First-principles data

HSE06 + one-dimensional multiphonon theory run on α-aluminium oxide (R3̄c), Nᵢ, M_tot = 1 μ_B at q = 0, M_tot = 0 μ_B at q = -1, metastable state at q = -1 (remark: other routes probably dominate; such values missed their lab check badly, and real capture can be far faster) finished: direct multiphonon hole capture cross-section at 300 K, charge state -1 = 7.9e-21 cm², direct multiphonon hole capture cross-section at 150 K, charge state -1 = 5.7e-21 cm², direct multiphonon hole capture cross-section at 450 K, charge state -1 = 2.6e-20 cm², hole capture coefficient Cp at 300 K by direct multiphonon capture, initial charge state -1 = 6.3e-14 cm³/s, Ea(σp) near 300 K, q = -1 before capture = 0.05 eV